DFT results

Compound  Space group  Theory  Theoretical E<sub>gap</sub> [eV]
hexagonal SrP  P-62m  hybrid DFT (HSE06)  1.14
monoclinic Rb<sub>3</sub>HIBr  C2/m  hybrid DFT (HSE06)  3.51
monoclinic Li<sub>4</sub>BeF<sub>6</sub>  Cc  hybrid DFT (HSE06)  10.30
Y4ScAs5  I4/m  hybrid DFT (HSE06)  0.00
orthorhombic NiSiSe  Pca2<sub>1</sub>  DFT (r2SCAN)  0.22
tetragonal Np<sub>2</sub>TcIr<sub>3</sub>P<sub>4</sub>  P-4m2  hybrid DFT (HSE06)  0.00
PdAuZn4  C2/m  DFT (r2SCAN)  0.00
orthorhombic Sc<sub>5</sub>Co<sub>6</sub>Al  Cmmm  DFT (r2SCAN)  0.00